Q: What does r2SCAN + Landauer transport give for Mg at the (20-21)[1-210] symmetric tilt grain boundary in hcp Ru (substitutional solute on the Ru site, 1.39 atoms nm⁻²) (remark: this method missed its lab check on pure metals' clean boundaries; may not be converged)?
A: The solute-induced increase in specific grain boundary resistance is 0.1 fΩ m², the RA is 0.566 fΩ m², the electron reflection coefficient R (mean) is 46.0 % and the Landauer–Büttiker conductance per unit area is 0.8113 ×10¹⁵ S/m².

Task: estimate the HSE result for the phosphorus-vacancy pair (P_Si–V_Si) in zinc-blende SiC (3C polytype, charge -1, spin 1, about Cs symmetry, nucleus: Si with 4 C at 1.82 to 1.91 Å, 1.82 Å from the atom with the most spin, mean of 2 alike) (remark: the isotropic part lacks core polarization).
Answer: ²⁹Si A-tensor principal component of least magnitude 13.0 MHz, intermediate-magnitude principal value of the ²⁹Si hyperfine tensor 13.1 MHz and ²⁹Si HF tensor principal value Aii (largest in magnitude) 13.4 MHz

Q: What does TASK give for the V_N + 2H defect close to the Si3N4/Si(001) interface (a-Si3N4 side of interface 1, d = 2.1 Å) (remark: one site in one model; shallow levels aren't counted; includes a wider rearrangement of the stack; the defect moves or rebonds away from this site)?
A: The defect charge stable across the Si bandgap is -1 e.

Task: estimate the GGA-PBEsol result for the band of the antisymmetric C-H stretch of CH3 bonded to N (the highest in wavenumber of 3 such; 2 modes per cell) at the reacting site after the step Ti(NMe2)4 → Ti(NMe2)3* + NMe2* on bare iridium (111) substrate (cell area 1.0 nm²) (remark: not checked against measurements; the product may have lower forms).
Answer: IIR per cell (E ⊥ surface) 0.4 km/mol

Task: estimate the r²SCAN result for GaAs (F-43m) with Y replacing 1.56% of the Ga atoms (3.4×10²⁰ cm⁻³) (neutral dopants on a regular lattice, r2SCAN cell of the dopant-free crystal) (remark: not checked against measurements).
Answer: calculated shift in band-gap energy when only the dopants' lattice strain is included -0.060 eV

Task: estimate the HSE06 on r2SCAN geometries result for an O atom (bonded to 4 In; 2.54 Å from the defect) at an O vacancy holding two H (charge +2; as one H on metal and a hydroxyl; the missing O was bonded to 1 In and 2 Zn; nearest metals Zn at 1.9 Å, Zn at 2.0 Å, In at 2.2 Å, Zn at 2.7 Å and Zn at 3.1 Å) in amorphous multicomponent oxide with In, Ga and Zn cations in a mole ratio of 5:1:6 (remark: such values missed their lab check; a learned potential made the glass).
Answer: ¹⁷O quadrupolar coupling constant C_Q -2.10 MHz

Q: What does r²SCAN give for C11b WSi2 with Ni substituted on W sites at the (112)[1-10] symmetric tilt grain boundary (solute on the most highly compressed W site, 0.82 nm² of boundary per solute atom) (remark: not checked against measurements)?
A: The solute segregation energy, referenced to a substitutional site in bulk WSi2 (negative values favour segregation) is -0.63 eV.

Q: What does r²SCAN give for gold interstitial in amorphous HfO2 (in charge state +1, mean value across supercells) (remark: not checked against measurements; a learned potential made the glass; may be too low, as a lower state was found; a lower path may be missing)?
A: The energy barrier to migrate 10 Å from the most stable site is 3.12 eV.

Q: What does PBEsol molecular dynamics give for one impact of a neutral 5 eV Cl atom on 1L-WS2 (impacting along the normal, in-plane distances 0.49 Å from the uppermost S and 1.42 Å from W 1.6 Å below the top, at 0 K) (remark: not checked against measurements; one trajectory, not a mean)?
A: The reflected Cl kinetic energy is 0.77 eV and the fraction of incident energy retained by the reflected Cl is 15.5 %.

Task: estimate the G0W0@ωB97X-D3(BJ)//ωB97X-D3(BJ) result for gaseous SiCl3(hmds) (name: (bis(trimethylsilyl)amino)trichlorosilane).
Answer: BE of occupied level 7 (levels counted from the highest, degeneracies grouped) 12.5 eV, BE of occupied level 8 (levels counted from the highest, degeneracies grouped) 13.5 eV, BE of occupied level 9 (levels counted from the highest, degeneracies grouped) 13.9 eV, BE of occupied level 10 (levels counted from the highest, degeneracies grouped) 14.4 eV, BE of occupied level 11 (levels counted from the highest, degeneracies grouped) 14.7 eV and BE of occupied level 12 (levels counted from the highest, degeneracies grouped) 14.7 eV

Task: estimate the LAK on r2SCAN geometries result for an O atom (bonded to 2 Ga; 2.67 Å from the defect) at interstitial H (charge -1; as a hydroxyl; nearest metals Ga at 2.3 Å, Ga at 2.3 Å, Ga at 2.4 Å, Ga at 2.5 Å and Ga at 2.9 Å) in Ga2O3 (amorphous) (remark: such values missed their lab check; a learned potential made the glass; metals trap two of the electrons; includes a lasting rearrangement of the glass).
Answer: ¹⁷O quadrupolar coupling constant C_Q -5.24 MHz

Task: estimate the r²SCAN result for substitutional Mn on the Ru sublattice at the Σ7 (321)/[-111] STGB in CsCl-type RuAl (one segregated atom for every 1.00 nm² of boundary) (remark: not checked against measurements; the host has moments that may be an artifact).
Answer: Rice-Wang change in cleavage work per impurity atom (negative when embrittling), impurity at its minimum-energy site on either cleaved surface -0.59 eV, segregation-induced change in ideal work of fracture per unit area, solute at its most stable site on either fracture surface -0.09 J m⁻² and free-surface segregation energy ΔE_seg^FS in RuAl, relative to the solute on a substitutional bulk site, for the most stable site on either fracture surface (negative = segregation favored) -0.77 eV

Q: What does ωB97M-V//r2SCAN+rVV10 give for a neutral B atom on Al's site in clean AlN(10-10) (1.23 nm² cell) (remark: r2SCAN+rVV10 missed its lab check)?
A: The segregation energy from the 6th layer to the outermost layer, negative when segregation is favoured is -2.25 eV, the segregation energy from the sixth atomic layer to the second atomic layer, negative if favourable is -0.49 eV, the ΔE_seg from layer 6 to layer 3, negative when the atom prefers layer 3 is -0.11 eV and the ΔE_seg (L6 → L4), <0 favourable is -0.11 eV.

Task: estimate the RPBE on r2SCAN+rVV10 geometries result for ferroelectric orthorhombic (Pca2_1) Hf0.5Zr0.5O2(001) sandwiched between short-circuited Si-terminated CoSi2(001) electrodes (8 cation planes thick, ordered alloy, fluorite-type CoSi2 strained to fit the film, abrupt single-domain model, polarization counted from cubic fluorite, with 1/2 F added for each outermost cation at its top interface, polarized toward the top interface) (remark: not checked against measurements; the electrode is strained by up to 5.1%).
Answer: electric field across the film thickness (negative when opposing the polarisation) 0.0 MV/cm

Q: What does HSE give for the carbon-calcium pair (C_O–Ca_Al) in alpha-Al2O3 (charge 0, spin 1/2, about C1 symmetry, nucleus: Al with 5 O at 1.77 to 2.20 Å and 1 C at 1.94 Å, 1.94 Å from the atom with the most spin) (remark: this charge is never the stable one; the isotropic part lacks core polarization)?
A: The isotropic ²⁷Al HFCC is 97.7 MHz and the ²⁷Al anisotropic hyperfine constant b (A∥ = a + 2b) is 10.1 MHz.

Task: estimate the rev-vdW-DF2 result for an ordered monolayer of the thiol C6HF5S (R-SH → RS* + H*, R = pentafluorophenyl, H* on a surface anion) on unpassivated (110) face of rutile-structured SnO2 (coverage 1.86 molecules nm⁻², 2 per surface cell) (remark: this kind of calculation missed its lab check; sensitive to the slab's thickness; such tilts were far too large).
Answer: average chain tilt angle with respect to the surface normal 66 °

Q: What does HSE give for Sb on Te's site in rhombohedral Bi2Te3 [R-3m] (on the 6c site with 3 Bi + 2 Te neighbours at a mean 3.36 Å) (remark: a charge may not be stable; this method missed its lab check)?
A: The maximum stable charge state, q_max is 1 e and the minimum stable charge q_min is -1 e.

Q: What does r²SCAN give for an O atom (bonded to 4 In; 3.12 Å from the defect) at an O vacancy holding two H (charge 0; as two H on metals; the missing O was bonded to 2 In and 2 Ga; nearest metals In at 1.9 Å, Ga at 2.1 Å, In at 2.1 Å, Ga at 2.9 Å and Ga at 3.4 Å) in indium gallium oxide (amorphous, 2 In per 1 Ga) (remark: not checked against measurements; a learned potential made the glass; includes a lasting rearrangement of the glass; with the core hole its sign may differ)?
A: The initial-state O 1s core-level binding energy shift relative to the O average in the defect-free film is -0.27 eV and the ΔEB(O 1s, initial state) with respect to the same site in the defect-free cell is -0.17 eV.

Task: estimate the rev-vdW-DF2 result for the band of the O-H stretch of weakly hydrogen-bonded OH2 bonded to Y (one mode per cell) at the reacting site after the step Y-O-H* + HfCl4 → Y-O-HfCl3* + HCl (earlier: YCp3 binds at O-H and loses Cp as CpH, then H2O replaces the grafted group's Cp with OH, releasing CpH (twice)) on α-cristobalite SiO2(101) with a single-silanol density of 4.9 nm⁻² (cell area 1.6 nm²) (remark: not checked against measurements; one OH had gained or lost an atom beforehand, which the equation doesn't show; the product may have lower forms).
Answer: IIR per cell (E ⊥ surface) 31 km/mol

Q: What does ωB97M-V/SMD//B3LYP-D4 give for the second transition state in the aqueous cleavage of the Si-H bond of Si(OSiH3)2(SiH3)-H (a cluster model of silicon's native oxide) by HF2⁻ (3 further explicit waters, etchant at 1 mol/L, associative path; at this point: Si-H breaks and H transfer)?
A: The Wiberg bond index of the Si–H bond to the leaving group is 0.18, the IAO charge on the central Si atom is 1.48 e and the charge of the departing H atom in the intrinsic atomic orbital basis is -0.32 e.

Q: What does HSE06 on r2SCAN geometries give for an In atom (bonded to 5 O; 3.83 Å from the defect) at an O vacancy holding one H (charge -1; as H on metal; the missing O was bonded to 3 In and 1 Zn; nearest metals In at 1.6 Å, In at 2.0 Å, Zn at 2.1 Å, In at 2.7 Å and In at 3.4 Å) in amorphous In-Ga-Zn oxide (In:Ga:Zn = 5:1:3) (remark: such values missed their lab check, which had only other elements; a learned potential made the glass; it may ionize in a larger cell; metals trap two of the electrons, and in HSE06 such forms are almost never as stable as charge +1)?
A: The indium-115 quadrupolar coupling C_Q is -246 MHz.

Task: estimate the LAK with a full core hole on r2SCAN geometries result for an O atom (neighbours Ga at 1.88 Å (which has 4 O), Zn at 2.01 Å (4 O), Zn at 2.04 Å (4 O), Zn at 2.07 Å (4 O); 3.14 Å from the defect) at an O vacancy (charge +2; the missing O was bonded to 2 Ga and 1 Zn; nearest metals Ga at 3.0 Å, Zn at 3.0 Å, Ga at 3.0 Å, Ga at 3.0 Å and Ga at 3.7 Å) in gallium zinc oxide (amorphous, 1 Ga per 1 Zn) (remark: such values missed their lab check; a learned potential made the glass; includes a lasting rearrangement of the glass).
Answer: O K-edge absorption onset shift relative to the same atom without the defect 0.88 eV and shift of the intensity-weighted mean energy of the O K-edge absorption vs. the same atom with the defect absent 0.05 eV

Q: What does r2SCAN with HSE06 band edges + a polaron self-interaction correction give for Ca on Sc's site in cubic Sc2O3 [Ia-3] (on the 8a site with 6 O neighbours at a mean 2.12 Å) (remark: a charge may not be stable; the host's gap may be too narrow; the carriers probably lie mostly on the host's atoms; this method missed its lab check)?
A: The acceptor ionization energy (-/0) is 0.89 eV and the transition level ε(-/0) measured down from the CBM is 4.81 eV.

Q: What does ωB97M-V/SMD//B3LYP-D4 give for hydrolytic cleavage of the tantalum–oxygen bond of the Ta2O5 model compound TaO(OH)2-OTaO(OH)2 by H2O in an aqueous medium (hydrolysis in pure water, 4 additional explicit water molecules) (remark: this method missed its lab check; the change with temperature is unreliable; the metal has fewer neighbors than in many solids, so may react far more easily than its film; the metal may hold too few waters; ωB97M-V's barriers on metals are below measured ones; forms with a further bridge, which can be much lower, were left out)?
A: The Gibbs free energy of activation ΔG‡ at 80 °C for the greatest climb from the reactants or any previously reached minimum is 66.7 kJ/mol, the base-10 logarithm of the per-bond Eyring rate (s⁻¹) in neat water at 80 °C is 3.0, the Gibbs free energy of activation ΔG‡ at 160 °C for the greatest climb from the reactants or any previously reached minimum is 68.3 kJ/mol and the base-10 logarithm of the per-bond Eyring rate (s⁻¹) in neat water at 160 °C is 4.7.